Simulation summary

AlZr4N5 (P3m1) was studied in r2SCAN meta-GGA, where its theoretical density equals 6.43 g/cm³, its cohesive energy per atom equals 6.76 eV per atom and its total DOS at the Fermi energy equals 0.27 per eV per atom.
Within r2SCAN meta-GGA, TiAl3 (I4/mmm) is found to have a theoretical density of 3.43 g/cm³, a formation energy ΔEcp relative to the most competing phases of -67 meV atom⁻¹, a cohesive energy per atom of 4.30 eV per atom and a total DOS at the Fermi energy of 0.31 per eV per atom. Experiment gives TiAl3 (tetragonal, I4/mmm) a density of 3.37 g/cm³.
Rb2KAlCl6 (Fm-3m) was studied in r2SCAN+rVV10, where its theoretical density equals 2.64 g/cm³, its formation energy ΔEcp relative to the most competing phases equals 24 meV atom⁻¹ and its cohesive energy per atom equals 3.57 eV per atom.
Sc2NH2 (P-3m1) was studied in r2SCAN meta-GGA, where its theoretical density equals 3.58 g/cm³, its cohesive energy per atom equals 4.82 eV per atom and its total DOS at the Fermi energy equals 0.30 per eV per atom.
Cs2RbSbO3 (P2_13) was studied in r2SCAN meta-GGA, where its theoretical density equals 4.68 g/cm³, its formation energy ΔEcp relative to the most competing phases equals 3 meV atom⁻¹ and its cohesive energy per atom equals 3.53 eV per atom.
Within r2SCAN+rVV10, LuTe2 (Immm) is found to have a theoretical density of 8.26 g/cm³, a formation energy ΔEcp relative to the most competing phases of 37 meV atom⁻¹, a cohesive energy per atom of 4.45 eV per atom and a total DOS at the Fermi energy of 0.29 per eV per atom.
Within r2SCAN meta-GGA, ScNi4H4 (I4/m) is found to have a theoretical density of 6.85 g/cm³, a formation energy ΔEcp relative to the most competing phases of 53 meV atom⁻¹, a cohesive energy per atom of 3.80 eV per atom and a total DOS at the Fermi energy of 0.16 per eV per atom.
Within r2SCAN meta-GGA, Ta6Sn2B (P-62m) is found to have a theoretical density of 14.03 g/cm³, a cohesive energy per atom of 6.86 eV per atom and a total DOS at the Fermi energy of 0.44 per eV per atom.
Within r2SCAN meta-GGA, SrO (P-6m2) is found to have a theoretical density of 5.09 g/cm³, a formation energy ΔEcp relative to the most competing phases of 205 meV atom⁻¹ and a cohesive energy per atom of 5.09 eV per atom. When SrO (Fm-3m) is measured, the cohesive energy is 5.2 eV per atom (atomization enthalpy at 298 K, from measured heats, thermochemical cycle). When SrO (rock salt, Fm-3m) is measured, the density is 5.009 g/cm³ (polycrystal).
Within DFT-LDA, AgBrCl (P-1) is found to have a theoretical density of 5.22 g/cm³ and a total DOS at the Fermi energy of 0.61 per eV per atom.
ThGeS (I4/mmm) was studied in r2SCAN meta-GGA, where its theoretical density equals 8.28 g/cm³, its cohesive energy per atom equals 5.84 eV per atom and its total DOS at the Fermi energy equals 0.214 per eV per atom. Experimentally, ThGeS (tetragonal, P4/nmm) has a density of 8.46 g/cm³ (powder, X-ray density).
kotulskite (PdTe) was studied in DFT (PBE), where its theoretical density equals 8.80 g/cm³, its formation energy ΔEcp relative to the most competing phases equals -17 meV atom⁻¹, its cohesive energy per atom equals 3.41 eV per atom and its total DOS at the Fermi energy equals 0.54 per eV per atom. Measurements on it find a density of 9.18 g/cm³ (kotulskite, nickeline type) and a cohesive energy of 626 kJ/mol (heats of formation).
Within r2SCAN meta-GGA, Ti3Ru4Sb (Im-3m) is found to have a theoretical density of 9.37 g/cm³, a cohesive energy per atom of 5.87 eV per atom and a total DOS at the Fermi energy of 0.706 per eV per atom.
cubic CaZrF6 was studied in r2SCAN+rVV10, where its theoretical density equals 2.64 g/cm³, its formation energy ΔEcp relative to the most competing phases equals 76 meV atom⁻¹ and its cohesive energy per atom equals 5.80 eV per atom.
Within DFT (PBEsol), Na2TiNiH6 (P4/mmm) is found to have a theoretical density of 2.86 g/cm³ and a total DOS at the Fermi energy of 0.27 per eV per atom.
Within r2SCAN meta-GGA, BaHfS3 (P63mc) is found to have a theoretical density of 5.33 g/cm³, a formation energy ΔEcp relative to the most competing phases of 60 meV atom⁻¹ and a cohesive energy per atom of 5.53 eV per atom.